Calculated properties

r²SCAN+D3(BJ)-ATM predicts that CsTlO$_{2}$ [R$\bar{3}$m, No. 166] (-2.25% biaxial strain in the (0001) plane) has an energy relative to the unstrained cell of 11.23 meV/atom and a mean in-plane stress, positive in tension of -4.572 GPa.
BEEF-vdW predicts that ferroelectric orthorhombic HfO$_{2}$ (+2.4% shear strain between [100] and [010]) has an energy relative to the unstrained cell of 2.471 meV/atom and a shear stress of 2.909 GPa.
r²SCAN+D3(BJ)+SOC gives In2Ga2As3Sb [P3m1] (+1.6% uniaxial strain along [1-100]) an energy relative to the unstrained cell of 1.758 meV/atom and a uniaxial stress, positive in tension of 1.274 GPa.
PET-OMat-S (machine-learned potential) gives TiMoSi$_{3}$C$_{5}$ [P3m1, No. 156] (-1% biaxial strain in the (0001) plane) an energy relative to the unstrained cell of 2.549 meV/atom and a mean in-plane stress, positive in tension of -3.576 GPa.
r²SCAN predicts that Al$_{2}$AsSb [P$\bar{4}$m2, No. 115] (-1% uniaxial strain along [110]) has an energy relative to the unstrained cell of 0.561 meV/atom and a uniaxial stress, positive in tension of -0.682 GPa.
DFT-LDA predicts that InGa$_{2}$BP$_{4}$ [R3m, No. 160] (+0.5% biaxial strain in the (0001) plane) has an energy relative to the unstrained cell of 0.557 meV/atom and a mean in-plane stress, positive in tension of 0.933 GPa.
GGA-PBEsol gives In$_{3}$Ga$_{3}$Sb$_{2}$P$_{4}$ [Cm, No. 8] (+1.6% biaxial strain in the (001) plane) an energy relative to the unstrained cell of 4.325 meV/atom and a mean in-plane stress, positive in tension of 1.684 GPa.
r²SCAN gives Al$_{2}$GeS [I$\bar{4}$2d, No. 122] (-0.5% biaxial strain in the (110) plane) an energy relative to the unstrained cell of 0.514 meV/atom and a mean in-plane stress, positive in tension of -0.756 GPa.
PET-OMat-S (machine-learned potential) predicts that Ga$_{3}$PSb$_{2}$ [P3m1, No. 156] (+4.5% shear strain between [0001] and [11-20]) has an energy relative to the unstrained cell of 4.430 meV/atom and a shear stress of 1.199 GPa.
PBEsol+SOC predicts that Mg$_{5}$SeTe$_{4}$ [I$\bar{4}$m2, No. 119] (-3% biaxial strain in the (001) plane, other dimensions held) has an energy relative to the unstrained cell of 15.59 meV/atom and a mean in-plane stress, positive in tension of -2.781 GPa.
WC gives Sr$_{4}$NiPtCu$_{2}$P$_{4}$ [Imm2, No. 44] (+2% biaxial strain in the (001) plane) an energy relative to the unstrained cell of 7.697 meV/atom and a mean in-plane stress, positive in tension of 3.038 GPa.
GGA-PBEsol gives Rb$_{2}$ZnGeSe$_{4}$ [I$\bar{4}$2m, No. 121] (-1% biaxial strain in the (100) plane) an energy relative to the unstrained cell of 1.084 meV/atom and a mean in-plane stress, positive in tension of -0.644 GPa.